Simulation summary

- monoclinic Hf3NbN4 (C2/c, No. 15): PET-OMat-S (machine-learned potential) energy of formation -1.63 eV/atom